Computed values

BLYP gives β-FeSe in P4/nmm, #129 (remark: it relaxed far from the starting structure) a formation energy of -0.36 eV/atom. Experimentally, it has a formation enthalpy of -69 kJ/mol (298 K).